Computed values

Compound & System & Functional & Remark & O 1s XPS binding energy shift vs. the mean over O atoms in the defect-free film [eV] \\
\hline
amorphous InGaZnO4 with a low mass density of 5.53 g cm⁻³ & O atom (neighbours Zn at 1.83 Å (which has 3 O), Ga at 1.84 Å (4 O), In at 2.15 Å (6 O); 3.07 Å from the defect) at an O vacancy (charge +2; the missing O was bonded to 1 Ga and 3 Zn; nearest metals Ga at 2.3 Å, Zn at 2.6 Å, Zn at 3.1 Å, Zn at 3.5 Å and Ga at 3.6 Å) & LAK ΔSCF on r2SCAN geometries & not checked against measurements; a learned potential made the glass; without the cell's charged background, about 0.2 eV higher per unit of positive charge & -0.16 \\